Simulation summary

beta-aluminum titanate by DFT (PBEsol) => volume 10.2 Å³/atom
Co1 Ni1 Re6 [P-6m2, no. 187] by LDA (VWN) => density of states within about 0.2 eV of the Fermi energy 0.819 states/eV per atom
Cu7 Ni5 [P3m1, no. 156] by MACE-MPA-0 (machine-learned potential) => lowest zone-centre optic mode frequency (negative when imaginary) 29.57 cm^-1
Al1 C3 Ge2 N1 Si1 [Pm, no. 6] by RPA@r2SCAN => heat of formation -0.24 eV/atom
Al3 Ga1 O8 Zn2 [Cm, no. 8] by DFT (PBEsol) (remark: doubtful) => m_h* (harmonic average over directions) 1.797 m0
As1 Co1 Pd1 [P4/nmm, no. 129] by hybrid DFT (HSE06) (remark: doubtful: it includes the strain energy of another functional's geometry) => heat of formation -0.28 eV/atom
Pb3 Se1 Te2 [C2/c, no. 15] by DFT (r2SCAN) => a 7.856 Å, lattice constant b 13.64 Å, length of lattice vector c 7.858 Å, calculated density 8.000 g/cm³, mean nearest-neighbour (NN) spacing 3.153 Å, lattice angle β of the conventional cell 109.5 degrees
Ba2 Mo1 O6 Sr1 [Fm-3m, no. 225] by WC (remark: doubtful) => m_h* (harmonic average over directions) 1.970 m0
N4 Ta1 Zr4 [I4/m, no. 87] by WC => density of states within about 0.2 eV of the Fermi energy 0.320 states/eV per atom
Ga1 Hf2 O6 Rb1 [P4/mmm, no. 123] by DFT (r2SCAN) (remark: doubtful) => m_h* (harmonic average over directions) 1.838 m0
As2 Ca1 Cu2 Sr1 [P-3m1, no. 164], +1.5% uniaxial strain along [0001] by rMS-RPBEl => density of states within about 0.2 eV of the Fermi energy 0.117 states/eV per atom
Mo2 Ru3 W3 [Pm, no. 6], at 15 GPa by MACE-MPA-0 (machine-learned potential) => volume 14.5 Å³/atom